Computed values

With HISS, we obtain for substitutional Sc on the Ni site in Ni2In3 (space group P-3m1, No. 164) (doped with 8.33% scandium) an electronic DOS in a window of about ±0.4 eV centered on the Fermi energy of 0.239 states/eV per atom.
With DD-r2SCANH, we obtain for substitutional C on the N site (7-fold site) in Li4Sr3Si2N6 (space group C2/m, No. 12) (substituted fraction x = 1/18) (remark: doubtful) a calculated largest energy gap near the Fermi level of 2.373 eV.